monoclinic Nb3Ti3Zr(110) surface [P21/m, monoclinic], 7.7 Å thick; vdW-DF-cx (remark: doubtful: it includes the strain energy of another functional's geometry); surface energy σ: 2.38 J/m²
hexagonal AuInSc(11-20) surface [P-6m2, hexagonal], 4.7 Å thick; HISS (remark: doubtful: it includes the strain energy of another functional's geometry); surface energy σ: 1.18 J/m²